Simulation summary

Within RPBE//r2SCAN+rVV10, the reaction O(surface) + Br2(g) → 2 Br(surface) + 1/2 O2(g) on initially bare HfO2(-111) (monoclinic phase), 6.9 O/nm² exchanged, 2 Br in for every O out (1.31 nm² surface cell) (remark: not checked against measurements; a rebuilt layer, which a real surface needn't reach) is found to have a mean energy change of the reaction on going from zero to this coverage of 1.38 eV.